When GaAgP₂Se₆ [Pbca] is calculated with r²SCAN+rVV10, the in-plane electron mass is 1.3 m_e, the electron DOS mass mde is 1.7 m_e, the conduction-band effective DOS at 300 K is 5.7e+19 cm⁻³, the energy of the next conduction band above the lowest one is 0.00 eV, the hole effective mass mp* is 2.4 m_e and the in-plane hole effective mass is 1.6 m_e.